First-principles data

Task: estimate the LDA result for C14H8O2 (space group P21/c) (at 0.5 GPa).
Answer: calculated smallest valence-to-conduction band gap at the same k-point 1.883 eV